- Rb3TcF8 (P63mc): r²SCAN number of 4p electrons per rubidium atom in filled states 6.0, centre of gravity of the occupied Rb 4p states with respect to the top of the valence band -8.27 eV, number of 4d electrons per technetium atom in filled states 4.2, centre of gravity of the occupied Tc 4d states with respect to the top of the valence band -4.38 eV, number of 2p electrons per fluorine atom in filled states 5.6, centre of gravity of the occupied F 2p states with respect to the top of the valence band -3.20 eV
- CuAu-ordered InGaSb2: r2SCAN+rVV10 number of 5s electrons per indium atom in filled states 1.1, centre of gravity of the occupied In 5s states with respect to the top of the valence band -6.07 eV, number of 5p electrons per indium atom in filled states 1.9, number of 4s electrons per gallium atom in filled states 1.2, centre of gravity of the occupied Ga 4s states with respect to the top of the valence band -6.97 eV, number of 4p electrons per gallium atom in filled states 2.0